hydrogen interstitial (H_i) in amorphous In-Zn oxide with In:Zn = 1:3, number of atoms: 153, sample index: 4 by DD-PBE0 (remark: a learned potential made the glass; not checked against measurements) → energy below the CB edge at which the formation energies of the most stable +1 site and the most stable -1 site cross (hydride only for charge -1) -0.70 eV, Ec − E(+1/-1), lowest-energy site for each charge state -0.68 eV
oxygen interstitial (O_i) in a-InGaZnO₄ quenched at a rate of 270 K/ps, at a site where it rests at charge 0 as a peroxide ion, with O bonded to Ga at 1.84 Å, Zn at 2.01 Å, and O bonded to In at 2.13 Å by HISS (remark: a learned potential made the glass; not checked against measurements, and a related check on crystals missed; a single hole may be bound too weakly; one site in one model; a lower form of another sort isn't counted) → (0/-1) thermodynamic transition level below the conduction band edge 1.25 eV, (-1/-2) thermodynamic transition level below the conduction band edge 1.59 eV, (0/-1) thermodynamic transition level above the valence band edge 1.93 eV, (-1/-2) thermodynamic transition level above the valence band edge 1.60 eV
O_i in a-In-Ga-Zn-O (In:Ga:Zn = 3:2:1), site forming a peroxide in charge state 0, one O bonded to Ga (1.86 Å) and In (2.18 Å), the other to Ga (2.16 Å) and In (2.17 Å) by DD-PBE0 (remark: a learned potential made the glass; not checked against measurements, and a related check on crystals missed; a single hole may be bound too weakly; one site in one model; includes a lasting rearrangement of the glass) → (0/-1) thermodynamic transition level below the conduction band edge 0.54 eV, (-1/-2) thermodynamic transition level below the conduction band edge 1.34 eV, (0/-1) thermodynamic transition level above the valence band edge 2.71 eV, (-1/-2) thermodynamic transition level above the valence band edge 1.90 eV
hydrogen interstitial (H_i) in amorphous Ga-Zn oxide with Ga:Zn = 5:1, number of atoms: 174, sample index: 7 by HSE06 (relaxed in HSE06) (remark: a learned potential made the glass; not checked against measurements; the RPA puts such levels lower in energy) → energy below the CB edge at which the formation energies of the most stable +1 site and the most stable -1 site cross (hydride only for charge -1) -0.30 eV, Ec − E(+1/-1), lowest-energy site for each charge state -0.07 eV
interstitial O₂ molecule in amorphous In-Ga-Zn oxide (In:Ga:Zn = 5:1:6), at a site beside a void where it rests at charge 0 as a triplet O2 molecule, with O bonded to In at 2.64 Å, and O bonded to Zn at 2.29 Å, Zn at 2.38 Å by DD-PBE0 (remark: a learned potential made the glass; not checked against measurements, and a related check on crystals missed; one site in one model; includes a lasting rearrangement of the glass) → (0/-2) thermodynamic transition level below the conduction band edge 1.08 eV, (0/-1) thermodynamic transition level below the conduction band edge 0.99 eV, (-1/-2) thermodynamic transition level below the conduction band edge 1.16 eV
single F-for-O substitution in an amorphous oxide with cation composition In:Ga:Zn = 1:4:1, on the O site with neighbors Zn (1.96 Å), Zn (1.98 Å), Ga (2.02 Å) and In (2.17 Å) in the pristine host by HSE06 (remark: a learned potential made the glass; not checked against measurements; one site in one model) → (+1/-1) thermodynamic transition level below the conduction band edge -0.28 eV
interstitial O in amorphous In-Ga oxide (In:Ga = 2:1), at a site where it rests at charge 0 as a peroxide ion, with O bonded to Ga at 2.03 Å, In at 2.17 Å, In at 2.58 Å, and O bonded to Ga at 2.13 Å, In at 2.23 Å by HSE06 (relaxed in HSE06) (remark: a learned potential made the glass; not checked against measurements, and a related check on crystals missed; the RPA puts such levels lower in energy; one site in one model) → (0/-2) thermodynamic transition level below the conduction band edge 0.50 eV
single F-for-O substitution in an amorphous oxide with cation composition In:Ga:Zn = 2:1:3, O site, d(O–Zn) = 1.98, 2.02 Å and d(O–In) = 2.07, 2.23 Å in the pristine structure by HISS (remark: a learned potential made the glass; not checked against measurements; one site in one model; includes a lasting rearrangement of the glass) → (+1/-1) thermodynamic transition level below the conduction band edge -1.09 eV